{"compound": "zinc-blende SiGe", "system": "Sb–vacancy complex (Sb_Si–V_Ge), ordered compound, not a random alloy, M_tot(q = -1) = 0 μB, M_tot(q = -2) = 1 μB", "method": "r2SCAN", "remark": "it has rearranged away from the named sites; the same atoms are lower as another defect; such energies were too low in their lab check", "vertical optical emission energy, conduction band to defect, charge -1 before capture [eV]": 0.12, "vertical photoionization energy for hole emission from charge state -1 [eV]": 0.66}
{"compound": "As substituting for N at the 180° domain wall on (21-30) in wurtzite GaN", "system": "IDB*-type boundary kinked every 2½ cells, advancing by displacement of its kinks, defect in the 0 charge state, 87 Å² of wall per defect", "method": "r²SCAN on r²SCAN+rVV10 geometries", "remark": "not checked against measurements", "Eb (wall step through the defect, easier direction) [eV]": 0.911, "activation energy of the single wall step that crosses the defect, taken in the harder direction [eV]": 0.920, "overall energy barrier for the domain wall to pass the defect, easier direction [eV]": 1.278, "overall activation energy for the domain wall to cross the defect, harder direction [eV]": 1.315, "barrier to domain-wall motion in the defect-free reference, same wall area [eV]": 1.135}
{"compound": "SiH₃OCH(CH₃)₂(ads) → SiH₂OCH(CH₃)₂(ads) + H(ads) on Si-terminated C54-phase TiSi₂(111)", "method": "harmonic transition-state theory on RPBE//rev-vdW-DF2", "remark": "the reactant is unbound in this method, so this means little", "log10 k_fwd (s⁻¹) at 200 °C": 11.2, "log10 k_fwd (s⁻¹) at 300 °C": 11.4, "log10 k_fwd (s⁻¹) at 400 °C": 11.6}
{"compound": "12.5 cat.% Al + 6.25 cat.% Si co-doped tetragonal ZrO₂ (P42/nmc) with compensating O vacancies on 3.12% of O sites", "system": "fully relaxed, single Zr₂₆Al₄Si₂O₆₂ SQS", "method": "PBEsol", "remark": "the same calculation in r2SCAN+rVV10 missed its lab check", "average clamped static dielectric constant": 32.1, "lowest principal clamped static permittivity ε^S": 21.2, "middle principal static relative permittivity at fixed strain": 36.9, "maximum principal static dielectric constant, strain-clamped": 38.2}
{"compound": "hydroxylated tetragonal SrTiO3(001), SrO-ended, with 3.3 OH that bridge two Sr and 3.3 lattice OH per nm²", "system": "etch step *Sr + *OH + HCl(g) + H2O(g) → *Sr-Cl + H2O(g) + H2O(g) (HCl turning OH into H2O, with H2O as the proton's relay, with its Cl going to Sr), periodic surface cell, 1.21 nm² in area", "method": "r²SCAN+rVV10", "remark": "not checked against measurements; the surface is metastable, as it has a lower form", "reaction energy ΔE = E(separated products) − E(separated reactants) [eV]": -1.12}
{"compound": "α-cristobalite SiO2(101) with 4.9 single silanols per nm²", "system": "F atom (in ClF2; bonded to Cl; F-Cl 1.77 Å) of reacted ClF3 (split into ClF2HO (with OH from the slab, with no bond to the surface) and F (on Si)), coverage 0.61 per nm²", "method": "HSE06 ΔSCF on r²SCAN+rVV10 geometries", "remark": "not checked against measurements; other products may be lower", "F 1s binding energy shift relative to the average over inequivalent F atoms bonded to Cl in gas-phase ClF₃ [eV]": -3.48}
{"compound": "Si(001)-2×1 with adsorbed H on all spectator sites", "system": "band of the skeletal bend at B bonded to two Cl and Si (mixed with the skeletal bend at Si bonded to B and three Si; motion of the slab's own bonds; one mode per cell) at the reacting site after the step BCl3(g) → BCl2* + Cl* (at the two atoms of one dimer (bare Si and bare Si)), computational cell 2.4 nm² in area", "method": "PBEsol", "remark": "the product may have lower forms", "vibrational frequency in the harmonic approximation [cm^-1]": 412}
{"compound": "OH- and NH-terminated β-Si₃N₄(0001) (6.0 OH/nm², 6.0 NH/nm²)", "system": "(cyclopentadienyl)tris(dimethylamido)hafnium adsorbed, 1.50 nm² of surface per supercell", "method": "transition-state theory on HSE06-D3(BJ)//r²SCAN+rVV10", "remark": "not checked against measurements; the slab has a lower form", "Arrhenius desorption activation energy of the intact molecule at 250 °C [eV]": 0.68, "150 °C rate constant for desorption as the intact molecule, as log10(k/s⁻¹)": 10.9, "250 °C rate constant for desorption as the intact molecule, as log10(k/s⁻¹)": 12.5}
{"compound": "cyclo[CH(O)CH₂CHCHCHCH₂CH₂CH](ads) + O(ads) → cyclo[CH(O)CH₂CHCHCHCHCH₂CH](ads) + OH(ads) on Cu(111)", "method": "rev-vdW-DF2", "transition-state C–H bond length for the bond being broken [Å]": 1.31, "dTS(H-O), forming bond [Å]": 1.28, "absolute value of the transition-state imaginary frequency, frozen slab [cm^-1]": 1293, "net Bader charge on the adsorbate in the activated complex [e]": -1.63, "ZPE correction to the forward barrier [eV]": -0.14}
{"compound": "gas-phase reaction BEt → B + Et", "method": "a collision-limit estimate on ωB97M(2)//PBE0-D3(BJ)", "remark": "not checked against measurements", "upper limit of log10 k∞ (k∞ in s⁻¹) at 200 °C": -23.7, "upper limit of log10 k∞ (k∞ in s⁻¹) at 300 °C": -16.6, "upper limit of log10 k∞ (k∞ in s⁻¹) at 400 °C": -11.6}
{"compound": "diamond (C)", "system": "substitutional O, charge -1, spin 1/2, about Cs symmetry, nucleus: C with 3 C at 1.46 to 1.48 Å, 2.94 Å from the atom with the most spin", "method": "r²SCAN on HSE06 geometries", "atomic spin population (Voronoi partitioning) [electrons]": 0.187}
{"compound": "HfO₂ layer on the (001) surface of silicon", "system": "Hf atom (bonded to 5 O at 1.97 to 2.21 Å and 1 Sb at 3.34 Å; bonded to the added Sb; 2.4 Å into the amorphous HfO2 from the interface) at a Si dangling bond (backed by three Si) with Sb in place of the Si (charge 0; 0.3 Å into the Si from the interface) in a stack", "method": "HSE06 ΔSCF", "remark": "atoms' shifts narrowly missed their lab check; one small model of the interface; the frozen core made Hf's shifts 21% too large in test molecules", "Hf 4f binding energy shift relative to the average inside the defect-free amorphous HfO₂ [eV]": 0.06}
{"compound": "non-crystalline InGaZnO₄", "system": "Ga atom (bonded to 5 O; 3.17 Å from the defect) at interstitial H (charge -1; as a hydroxyl; nearest metals In at 2.4 Å, Zn at 2.5 Å, Ga at 2.6 Å, Zn at 2.9 Å and In at 3.0 Å)", "method": "LAK on r²SCAN geometries", "remark": "such values missed their lab check; a learned potential made the glass; the structure isn't a minimum in HSE06; it may ionize in a larger cell; metals trap two of the electrons, and in HSE06 such forms are almost never as stable as charge +1", "C_Q(⁷¹Ga) [MHz]": -14.5}
{"compound": "amorphous In-Ga-Zn oxide (In:Ga:Zn = 4:2:3)", "system": "O atom (bonded to 1 Ga and 3 Zn; 3.51 Å from the defect) at interstitial H (charge -1; as a hydroxyl; nearest metals Zn at 2.4 Å, Zn at 2.4 Å, Ga at 2.5 Å, Zn at 2.6 Å and Ga at 2.8 Å)", "method": "r2SCAN", "remark": "such values missed their lab check; a learned potential made the glass; it may ionize in a larger cell; metals trap two of the electrons, and in HSE06 such forms are almost never as stable as charge +1", "NQCC C_Q for ¹⁷O [MHz]": 3.76, "electric field gradient asymmetry parameter": 0.67}
{"compound": "polar Pca2₁ HfO₂ containing Al on 6.25% of cation sites together with compensating O-site vacancies on 1.56% of O sites", "system": "(001) film, -1% biaxial strain, one Hf₃₀Al₂O₆₃ SQS", "method": "r2SCAN", "remark": "not checked against measurements", "average clamped static dielectric constant": 23.0, "out-of-plane static dielectric constant at fixed strain": 26.9, "ε∞ (mean)": 4.62, "clamped static relative permittivity along a (long axis)": 19.2, "ε22^S (static)": 22.8, "low-frequency dielectric constant along [001], the polar axis, at constant strain": 26.9}
{"compound": "dissociation of WOI₂⁻ into WOI⁻ and I in the gas phase", "method": "ωB97M-V//ωB97X-D3(BJ)", "remark": "not checked against measurements; a ground state's spin is unsure", "dissociation energy (T = 0 K) [eV]": 3.44}
{"compound": "amorphous Al2O3 with 7.2 OH per nm², carrying the product of Mo(cht)(CO)3 → Mo(cht)(CO)2* + CO", "system": "H2 adsorbed, 1.11 nm² of surface per supercell", "method": "HSE06-D3(BJ)//r²SCAN+rVV10", "remark": "not checked against measurements; one patch of a glass that a learned potential made; the slab has a lower form", "energy of molecular adsorption, with negative values meaning bound [eV]": -0.15}
{"compound": "Ge(100)-(2×1) surface made up of H–Ge–Ge–OH dimers with all OH groups on one side of the row", "system": "band of the bend of GeH bonded to three Ge (2 modes per cell) at the reacting site before the step O-H* + Hf(NMe2)4 → O-Hf(NMe2)3* + HNMe2, computational cell 1.3 nm² in area", "method": "PBEsol", "remark": "not checked against measurements; rough, from few k-points", "per-cell infrared absorption intensity summed over x and y in the surface plane [km/mol]": 1100}
{"compound": "hcp Ti(0001) / Si-terminated fluorite CoSi2(111) junction", "system": "written bottom/top, 12:7 surface unit cells matched, mismatch strain up to 1.1%, each crystal twisted by 11° from the previous one (close-packed rows)", "method": "PBEsol + Landauer transport", "remark": "the same calculation in r2SCAN missed its lab check on sharp joins of pure metals; an idealized interface; may not be converged; its magnetic state is unsure", "resistance-area product [fΩ m²]": 2.62, "mean electron reflectivity seen from the lower Ti [%]": 64.4, "average electron reflection probability on incidence from the upper CoSi₂ [%]": 68.9, "area-normalized Landauer conductance [×10¹⁵ S/m²]": 0.2542}
{"compound": "Langmuir–Hinshelwood reaction between C₆H₆* and O* giving cyclo[CCHCHCHCHCH]* and OH* on W(110)", "method": "harmonic transition-state theory on RPBE//rev-vdW-DF2", "log10 of the forward rate constant in s⁻¹ at 200 °C, per site at unit coverages": -3.0, "log10 of the forward rate constant in s⁻¹ at 300 °C, per site at unit coverages": -0.2, "log10 of the forward rate constant in s⁻¹ at 400 °C, per site at unit coverages": 1.8, "log10(k_rev/s⁻¹) at 300 °C, per site at unit coverages": 10.7}
{"compound": "molybdenum deposition via MoF₅(g) + 5 SiH(CH₃)₃(g) → Mo(s) + 5 SiF(CH₃)₃(g) + 5/2 H₂(g)", "method": "r²SCAN+rVV10//rev-vdW-DF2", "remark": "this method missed its lab check, putting depositions too far uphill", "ΔE_elec of reaction [eV]": -6.50, "ΔG_rxn (200 °C, each gas at 1 bar) [eV]": -7.12, "ΔG_rxn (300 °C, each gas at 1 bar) [eV]": -7.24, "ΔG_rxn (400 °C, each gas at 1 bar) [eV]": -7.36}
{"compound": "the aqueous cleavage of the Si-Si bond of Si(OH)-Si under the dimer of a nine-atom cage cut from Si(100) and capped with H (a cluster model of silicon) by HF2⁻", "system": "3 further explicit waters, etchant at 1 mol/L, associative path", "method": "ωB97M-V/SMD//B3LYP-D4", "remark": "this method missed its lab check", "Eel(reactant complex) − Eel(separated reactants) [kJ mol⁻¹]": -39.1, "TS1 electronic energy relative to infinitely separated reactants (Si-F bond forming, 2 H transfers) [kJ mol⁻¹]": -15.6, "relative electronic energy of the first intermediate (adduct, separated reactants = 0) [kJ mol⁻¹]": -32.9, "electronic energy of the second transition state (Si–Si bond breaking) with respect to the isolated reactants [kJ mol⁻¹]": -4.7, "electronic energy ΔE of intermediate 2 (after bond scission, with a new group bound to the centre) referenced to the free reactants [kJ mol⁻¹]": -8.2, "ΔE_elec of the third TS (3 H transfers) relative to the isolated reactants [kJ mol⁻¹]": 10.1}
{"compound": "bulk crystalline InF₃", "space_group": "R-3c", "system": "etch reaction InF3(s) + 2 H(Me2amd)(g) → InF(Me2amd)2(g) + 2 HF(g) (Me2amd = N,N'-dimethylacetamidinate)", "method": "HSE06-D3(BJ)//r²SCAN+rVV10", "remark": "only r2SCAN+rVV10 has a lab check's verdict", "overall reaction energy, normalized per atom removed [eV]": 2.41}
{"compound": "trigonal Te", "system": "interstitial Cr atom", "method": "HSE06", "remark": "a lower state may be missing; a further charge may be stable; this method missed its lab check", "minimum stable charge state [e]": 0.00}